SevenNet-0 (machine-learned potential) gives a neutral selenium-on-germanium antisite in a sheet of GeSb2Se4 (relative to the pure elements, supercell of 28 atoms) (remark: doubtful: it includes the strain energy of another functional's geometry) a defect formation energy of 1.0 eV. PBE gives Cs4Ag2SbBi (space group Amm2) a volume of 45 Å³/atom. r²SCAN gives the (010) surface plane of WMo2 (space group Fmmm) (6.7-Å-thick slab) a work function of 4.8 eV. r²SCAN predicts that the (010) surface of In2GaAlP4 (space group Cm) (6.0 Å film) has a surface energy of 0.9 J/m2. MACE-MPA-0 (machine-learned potential) predicts that MgZnSn2O6 (space group R3) has a volume of 12 Å³/atom. PBE gives Ru2Pt2NiAl5 (space group P4mm) (remark: without LO-TO splitting) a top optical phonon of 373 cm-1. HSE03 predicts that HfZrO4 (space group P21/c) has a calculated band gap of 5.1 eV. HSE06@PBE predicts that the (110) surface plane of chalcopyrite AgGaS2 (space group I-42d) (4.1-Å-thick slab) has a calculated smallest direct gap of 3.837 eV. Measurements on bulk AgGaS2 (chalcopyrite, I-42d) find a band gap of 2.68 eV. r²SCAN predicts that AlInGa2P3As (space group Pm) has a shear modulus (Hill average) of 45.82 GPa, a Young's modulus (Hill average) of 115.4 GPa, an energy of mixing from In2Ga2P3As and Al2Ga2P3As in the Amm2 structure of 11.71 meV/atom, a Poisson's ratio (Hill average) of 0.260, a Vickers hardness (empirical estimate) of 6.918 GPa and a longitudinal speed of sound in a polycrystal of 5.819 km/s. HSEsol predicts that the (0001) surface plane of trigonal Te (11.9-Å-thick slab) has a calculated band gap of 0.2 eV. In the lab, bulk Te (P3121) shows a band gap of 0.34 eV (300 K). r²SCAN predicts that a sheet of TiSnSe4 (space group P2/m) (4 layers) has a density of states within about 0.2 eV of the Fermi level of 0.273 states/eV per atom. PBE+D3(BJ) predicts that ordered Ge0.5Si0.5O2 (space group C2) has a calculated band gap of 4.1 eV.